1. Ca₄Ge₃Si (space group Pm, monoclinic), partner: GaN(10-10), face: (2 1 0): PBEsol work of adhesion to GaN(101̄0) (PBEsol) 1.83 J/m², PBEsol wetting ratio with GaN(101̄0) 1.24